Computed values

compound & symmetry & functional & bulk modulus B [GPa] \\
\hline
Ca10AlTi8TaSi10O50 & P-1 & r²SCAN+U & 135 \\
Sm2ErSi2 & P4/mbm, tetragonal & r2SCAN & 79 \\
PaMoO5 & C2/c, monoclinic & r2SCAN & 196 \\
cubic cesium hexabromohafnate & - & r2SCAN & 11 \\
Zr4C3Bi & P63/mmc & r2SCAN & 163 \\
NdTm3S6 & P2_1/m, monoclinic & r2SCAN & 81 \\
BaMn3O6 & C2/m, monoclinic & r²SCAN+U & 134 \\
rutile-type tungsten(IV) oxide & - & r2SCAN & 316 \\